Calculated properties

When interstitial Cd in diamond cubic Si in Fd-3m (charge +1, spin 1/2, about Td symmetry, nucleus: Si with 4 Si at 2.35 to 2.46 Å and 1 Cd at 2.80 Å, 2.8 Å from the atom with the most spin, mean of 6 alike) is calculated with r²SCAN on HSE06 geometries (remark: this charge is never the stable one; probably depends on the cell's size), the spin-up minus spin-down electron count in the atom's Voronoi cell is 0.012 electrons.

When HfO2 in P21/c (baddeleyite structure, axes a < b < c, β = 100°, in tension along [101], other stresses relaxed) is calculated with DFT (r2SCAN), the transverse strain along [010] at 1% tensile strain is -0.3 %, the transverse strain along [010] at 2.5% tensile strain is -0.7 %, the transverse strain along [010] at 3.8% tensile strain is -1.2 %, the transverse strain along [010] at 4.4% tensile strain is -1.4 %, the transverse strain along [010] at 5% tensile strain is -1.6 % and the transverse strain along [010] at 5.6% tensile strain is -1.8 %.

We ran DFT (r2SCAN) on H_i defect in amorphous In-Ga-Zn oxide, cation ratio In:Ga:Zn = 5:1:6 (charge -1, as a hydroxyl whose O is bonded to Ga at 1.84 Å, with the next O 1.58 Å from H) (remark: a learned potential made the glass; this method's wavenumbers just missed their lab check) and found that its calculated harmonic O-H stretch frequency is 2785 cm-1, its bond length d(O-H) is 1.010 Å and its q_Bader(H) is 0.62 e.

When an isolated Ru adatom on 2 ML of pseudomorphic Ag on Mo(110) is calculated with RPBE (remark: the same calculation in r2SCAN+rVV10 missed its lab check on metal adatoms; the added element's arrangement is assumed), the adatom adsorption energy, E_ads = E(slab+atom) − E(slab) − E(atom) is -2.331 eV.

When bis(ethylcyclopentadienyl)ruthenium adsorbed on a full inhibitor layer of benzaldehyde (bound by benzaldehyde → C7H5O* + ½ H2; 2.5 per nm²) on clean Ru(0001) (1.57 nm² cell, gas at 10 Pa) is calculated with transition-state theory on r²SCAN+rVV10 (remark: not checked against measurements; with estimated vibrations), the log₁₀ of the equilibrium fractional surface coverage of the undissociated molecule at 250 °C, reactions excluded is -5.3.

When an O atom (neighbours Ga at 1.82 Å (which has 4 O), Ga at 1.94 Å (3 O), Ga at 1.96 Å (5 O); 2.8 Å from the defect) at an O vacancy (charge 0; the missing O was bonded to 3 Ga; nearest metals Ga at 1.5 Å, Ga at 1.7 Å, Ga at 2.7 Å, Zn at 3.1 Å and Zn at 3.2 Å) in gallium zinc oxide (amorphous, 1 Ga per 1 Zn) is calculated with HSE06 on r²SCAN geometries (remark: such values missed their lab check; a learned potential made the glass), the ¹⁷O quadrupole coupling constant (C_Q) is 6.09 MHz and the electric field gradient asymmetry parameter is 0.38.

When the AbA–BcB–CaC–BcB stacking configuration of 4-layer MoS₂ (sites lettered from the bottom, anions in capitals) is calculated with rev-vdW-DF2 (remark: not checked against measurements), the average electrostatic potential at the atoms of layer 2 relative to those of layer 1 (layers numbered from the bottom) is -52.9 mV, the average electrostatic potential at the atoms of layer 3 relative to those of layer 2 (layers numbered from the bottom) is -61.4 mV and the average electrostatic potential at the atoms of layer 4 relative to those of layer 3 (layers numbered from the bottom) is 51.1 mV.

When the gas-phase protolysis Pt(acac)2 + HCl → Pt(acac)Cl + Hacac (Hacac: acetylacetone (enol), acac: acetylacetonate) is calculated with transition-state theory with Eckart tunneling on r²SCAN-D4//ωB97X-D3(BJ) (remark: the same calculation in ωB97M-V missed its lab check on rates), the log10 rate constant (cm3 molecule-1 s-1, 100 °C, high-P limit) is -27.0, the log10 rate constant (cm3 molecule-1 s-1, 200 °C, high-P limit) is -24.0, the log10 rate constant (cm3 molecule-1 s-1, 300 °C, high-P limit) is -22.0 and the log10 rate constant (cm3 molecule-1 s-1, 400 °C, high-P limit) is -20.6.